Task: estimate the r²SCAN+rVV10//rev-vdW-DF2 result for Mo(CO)(NO)* dissociation into Mo(CO)* and NO* on Mo(111) (remark: the same calculation in rev-vdW-DF2 missed its lab check; only an estimate, as no saddle converged).
Answer: intrinsic activation energy of the surface step, from the adsorbed reactant 0.62 eV

Q: What does RPBE//rev-vdW-DF2 give for the bond scission of adsorbed POF3 that gives PF3* and O* on rhodium (211)?
A: The intrinsic activation energy of the surface step, from the adsorbed reactant is 0.06 eV and the ETS − E(gas-phase reactant) is 0.12 eV.

Q: What does rev-vdW-DF2 give for the reaction CH3CH2C(C)O* → CH3CHC(C)O* + H* on Ru(10-15) (remark: this method missed its lab check)?
A: The intrinsic activation energy of the surface step, from the adsorbed reactant is 0.37 eV.

Q: What does optB88-vdW//rev-vdW-DF2 give for the reaction SiH2F* → SiH2* + F* on Mo/Si-terminated tetragonal MoSi2(110) (remark: the same calculation in rev-vdW-DF2 missed its lab check)?
A: The intrinsic activation energy of the surface step, from the adsorbed reactant is 0.80 eV.

Task: estimate the rev-vdW-DF2 result for the reaction cyclo[CH2CH2CH2CH2CH2CH2CHCH]* → cyclo[CH2CH2CH2CHCH2CH2CHCH]* + H* on Ir(111) (remark: this method missed its lab check).
Answer: intrinsic activation energy of the surface step, from the adsorbed reactant 0.84 eV and ETS − E(gas-phase reactant) -0.82 eV